First-principles data

[r2SCAN+rVV10 with HSE06 band edges] cubic InP in F-43m, #216, phosphorus-site fluorine, under the most favourable growth conditions for the dopant, Δμ_F = -3.79 eV and Δμ_P = -0.71 eV relative to the elemental phases (remark: not checked against measurements): formation energy in the 0 charge state with the Fermi level at the valence band maximum = 1.51 eV, formation energy in the -1 charge state with the Fermi level at the valence band maximum = 3.26 eV, formation energy in the -2 charge state with the Fermi level at the valence band maximum = 4.92 eV, E_form (EF at midgap) = 1.51 eV
[r2SCAN+rVV10 with HSE06 band edges] 2H-MoSe2 in P63/mmc, C on Se's site, in the growth that favours it most, with chemical potentials relative to the elements of 0 eV for C and -0.95 eV for Se (remark: not checked against measurements): formation energy in the 0 charge state with the Fermi level at the valence band maximum = 2.42 eV, formation energy in the -1 charge state with the Fermi level at the valence band maximum = 3.24 eV, E_form (EF at midgap) = 2.42 eV
[r2SCAN with HSE06 band edges] Aurivillius-phase SrBi2Ta2O9 in Cmc2_1, #36, bismuth-site hafnium, under the most favourable growth conditions for the dopant, Δμ_Hf = -6.91 eV and Δμ_Bi = 0 eV relative to the elemental phases (remark: not checked against measurements): formation energy in the +1 charge state with the Fermi level at the valence band maximum = -1.25 eV, E_form (EF at midgap) = 0.64 eV
[r2SCAN with HSE06 band edges] GeSi3 in P-4m2, interstitial W, an ordered alloy, in the growth that favours it most, with chemical potentials relative to the elements of -0.93 eV for W (remark: a lower state may be missing; the defect may not keep this charge in a larger cell; not checked against measurements): formation energy in the +2 charge state with the Fermi level at the valence band maximum = 4.47 eV, formation energy in the -1 charge state with the Fermi level at the valence band maximum = 5.83 eV